Calculated properties

With r2SCAN+rVV10, we obtain for one NH3 molecule on free-standing monolayer h-BN with a triangular nine-atom hole (six B and three N) whose 9 rim atoms each carry one H (in the physisorbed state) a COM distance from the sheet midplane of 1.54 angstrom, a COM-to-defect-center distance projected onto the sheet plane of 0.67 angstrom, an angle between the line from the molecule's N to the mean of its H and the normal that points away from the sheet of 53 degrees, a QTAIM charge of the molecule of 0.01 e, a min. r(N_mol···H_sheet) of 2.37 angstrom and a min. r(H_mol···N_sheet) of 2.52 angstrom.
Calculations on one O2 molecule on free-standing graphene with a six-atom hole (one ring) whose 6 rim atoms are replaced by O (at the transition state for passing through) with r2SCAN+rVV10 yield a COM distance from the sheet midplane of 0.39 angstrom, a COM-to-defect-center distance projected onto the sheet plane of 0.00 angstrom, an acute angle between the molecule's axis and the sheet's normal of 0 degrees, a QTAIM charge of the molecule of -0.01 e, a shortest distance from the molecule's O to the sheet's O of 2.84 Å and a O-O bond length in the molecule of 1.221 Å.